Calculated properties

| crystal | case | functional | minimum N-Al distance from the solute [Å] | minimum N-Ir distance from the solute [Å] | Bader charge of the N solute [e] | N solute Voronoi volume [Å3] |
|---|---|---|---|---|---|---|
| interstitial N at the Σ3 (112)[1-10] symmetric tilt grain boundary in CsCl-type IrAl | most stable site, one solute atom per 0.88 nm² | r2SCAN | 1.90 | 2.05 | -1.99 | 8.7 |